Calculated properties

formula & space group & functional & result \\
\hline
potassium thallium plutonium fluoride (K$_{2}$TlPuF$_{6}$) & P2$_{1}$/c & r²SCAN+U & Bader volume averaged over K sites 20.3 Å³; Bader volume averaged over Tl sites 31.7 Å³; Bader volume averaged over Pu sites 19.4 Å³; Bader volume averaged over F sites 18.2 Å³ \\
hafnium tin selenide (HfSnSe$_{4}$) & C2/m & r²SCAN+rVV10 & Bader volume averaged over Hf sites 13.2 Å³; Bader volume averaged over Sn sites 16.6 Å³; Bader volume averaged over Se sites 32.1 Å³ \\
Pb$_{4}$AtBr$_{7}$ & P3m1 & r²SCAN+rVV10 & Bader volume averaged over Pb sites 25.8 Å³; Bader volume averaged over At sites 50.8 Å³; Bader volume averaged over Br sites 39.5 Å³ \\
Ba$_{2}$GaGeAs & P2$_{1}$/m & r²SCAN+rVV10 & Bader volume averaged over Ba sites 30.9 Å³; Bader volume averaged over Ga sites 23.8 Å³; Bader volume averaged over Ge sites 42.6 Å³; Bader volume averaged over As sites 37.4 Å³ \\
strontium manganese phosphide (SrMn$_{5}$P$_{3}$) & Cmcm & r2SCAN & Bader volume averaged over Sr sites 18.3 Å³; Bader volume averaged over Mn sites 12.5 Å³; Bader volume averaged over P sites 21.2 Å³ \\
Hf4AgIn5 & P4/mmm & r2SCAN & Bader volume averaged over Hf sites 18.6 Å³; Bader volume averaged over Ag sites 19.6 Å³; Bader volume averaged over In sites 23.3 Å³ \\
RuSe$_{2}$ (ruthenium diselenide) & C2/m & r²SCAN+rVV10 & Bader volume averaged over Ru sites 14.3 Å³; Bader volume averaged over Se sites 22.8 Å³ \\
Li3Mg5GeBi3 & R3m & r²SCAN+rVV10 & Bader volume averaged over Li sites 4.1 Å³; Bader volume averaged over Mg sites 8.1 Å³; Bader volume averaged over Ge sites 55.0 Å³; Bader volume averaged over Bi sites 62.0 Å³ \\
La$_{4}$GeS$_{3}$ & I4/mmm & r²SCAN+rVV10 & Bader volume averaged over La sites 22.9 Å³; Bader volume averaged over Ge sites 34.4 Å³; Bader volume averaged over S sites 29.0 Å³ \\
VFePd14 & P4/mmm & r2SCAN & Bader volume averaged over V sites 9.8 Å³; Bader volume averaged over Fe sites 10.5 Å³; Bader volume averaged over Pd sites 15.3 Å³ \\
manganese zirconium sulfide (Mn$_{2}$ZrS$_{4}$) & P4$_{1}$22 & r2SCAN & Bader volume averaged over Mn sites 12.7 Å³; Bader volume averaged over Zr sites 12.5 Å³; Bader volume averaged over S sites 27.1 Å³ \\
CaLaPt$_{2}$In$_{4}$ intermetallic & Amm2 & r2SCAN & Bader volume averaged over Ca sites 14.4 Å³; Bader volume averaged over La sites 22.9 Å³; Bader volume averaged over Pt sites 27.3 Å³; Bader volume averaged over In sites 23.6 Å³ \\
MgZn$_{4}$Sn intermetallic & F$\bar{4}$3m & r2SCAN & Bader volume averaged over Mg sites 6.9 Å³; Bader volume averaged over Zn sites 17.7 Å³; Bader volume averaged over Sn sites 26.4 Å³ \\
strontium palladium rhodium oxide (Sr$_{2}$PdRhO$_{6}$) & C2/m & r2SCAN & Bader volume averaged over Sr sites 16.0 Å³; Bader volume averaged over Pd sites 16.1 Å³; Bader volume averaged over Rh sites 10.0 Å³; Bader volume averaged over O sites 12.7 Å³ \\
SrAl intermetallic & Pmmn & r2SCAN & Bader volume averaged over Sr sites 24.4 Å³; Bader volume averaged over Al sites 36.3 Å³ \\
barium zirconium ruthenium oxide (Ba$_{3}$ZrRu$_{2}$O$_{9}$) & P6$_{3}$/mmc & r2SCAN & Bader volume averaged over Ba sites 21.9 Å³; Bader volume averaged over Zr sites 9.9 Å³; Bader volume averaged over Ru sites 10.3 Å³; Bader volume averaged over O sites 12.5 Å³ \\